{"compound": "TiAlN2", "space_group": "I41/amd", "system": "He trapped at a vacancy of N", "method": "PBEsol on rescaled r²SCAN geometries", "remark": "not checked against measurements", "log10 of the vacancy concentration per host atom required to trap 50% of the He at 100 °C": -21.6, "log10 of the vacancy concentration per host atom required to trap 50% of the He at 400 °C": -12.3, "log10 of the vacancy concentration per host atom required to trap 50% of the He at 800 °C": -8.0}
{"compound": "nickel monoaluminide", "space_group": "Pm-3m, #221", "system": "helium trapped by the nickel vacancy", "method": "r2SCAN meta-GGA", "remark": "not checked against measurements", "log10 of the vacancy concentration per host atom required to trap 50% of the He at 100 °C": -40.8, "log10 of the vacancy concentration per host atom required to trap 50% of the He at 400 °C": -22.2, "log10 of the vacancy concentration per host atom required to trap 50% of the He at 800 °C": -13.7}